Calculated properties

A Zn atom (neighbours O at 1.94, 1.98, 2.14 and 2.19 Å; nearest metal Ga at 2.70 Å; 6.2 Å from the defect) at an O vacancy holding one H (charge 0; as H on metal; the missing O was bonded to 1 In, 2 Ga and 1 Zn; nearest metals Ga at 1.8 Å, Zn at 2.1 Å, In at 2.3 Å, Ga at 2.4 Å and In at 3.3 Å) in glassy InGaZnO4 was studied in LAK on r²SCAN geometries (remark: not checked against measurements; a learned potential made the glass; it may ionize in a larger cell; the isotropic part lacks core polarization; this form is never the stable one in HSE06), where its a_iso(⁶⁷Zn) equals 142 MHz, its zinc-67 principal hyperfine parameter A of smallest magnitude equals 134 MHz, its zinc-67 principal hyperfine parameter A of intermediate magnitude equals 136 MHz and its principal ⁶⁷Zn hyperfine coupling constant of largest magnitude equals 156 MHz.